First-principles data

r2SCAN with HSE06 band edges gives a Na vacancy defect in Na3SbO3 (I-43m, no. 217) (remark: further charges may be stable) a transition level above valence band (0/-1) of 1.24 eV and a transition level below conduction band (0/-1) of 2.84 eV.

r2SCAN+rVV10 predicts that the (001) surface of Cd4Te3S (Pmm2) (ending in half a plane of Cd over TeS, from the bulk band edges) has an ionization energy of 5.32 eV.

HSE06 gives the (100) surface of GdScO3 (Pnma) (ending in 2 O over GdO, from the bulk band edges) an electron affinity of 0.87 eV.

r2SCAN gives the (110) facet of barium magnesium titanium oxide BaMg2Ti2O7 (Imm2, no. 44) (terminated by a half-occupied layer of Ba, with O beneath, from the bulk band edges) an electron affinity of 1.82 eV.